| crystal | symmetry | system | theory | remark | result |
|---|---|---|---|---|---|
| Y5S6 | C2/m | (010) surface, 17.3 Å film | PBEsol | - | work function Φ 3.0 eV |
| Ti<sub>2</sub>Te | No. 139 | lead at the titanium position (PbTi), sublattice concentration 1/18 | PBEsol | - | substitution energy 2.1 eV |
| CoRu<sub>2</sub> | No. 164 | iron at the ruthenium position (FeRu), sublattice concentration 1/18 | r2SCAN | doubtful | net spin magnetisation per cell 23.59 μ_B |
| Ru<sub>2</sub>Ca<sub>2</sub>BC | No. 99 | - | r2SCAN | - | theoretical density 4.255 g/cm3; average nearest-neighbor distance 2.398 Å; average nearest-neighbor distance around B (CN = 4) 2.109 Å; average nearest-neighbor distance around C (CN = 4) 2.047 Å |
| Zn<sub>3</sub>Cd<sub>3</sub>Se<sub>5</sub>Te | No. 156 | iodine at the selenium position (ISe) (site 2 of 5), sublattice concentration 1/15 | MACE-MPA-0+D3(BJ) (machine-learned potential) | - | substitution energy 0.4 eV |
| Sn<sub>3</sub>Zn<sub>6</sub>Sr<sub>2</sub> | No. 157 | neutral strontium antisite on the tin site (SrSn), 33 atoms per supercell | HSE06 | - | near-Fermi-level density of states (DOS, window half-width ≈ 0.4 eV) 0.209 states/eV per atom |
| B<sub>3</sub>N<sub>2</sub>As | No. 156 | neutral nitrogen self-interstitial (N<sub>i</sub>), 48 atoms per supercell | r2SCAN | - | near-Fermi-level density of states (DOS, window half-width ≈ 0.4 eV) 0.050 states/eV per atom |
| FeSrB(1 0 0) surface | No. 129 | 5.5 Å slab | PBEsol | - | average nearest-neighbor distance 2.256 Å; separation of the film's two opposite outermost atomic planes 3.924 Å; smallest interatomic separation 1.916 Å |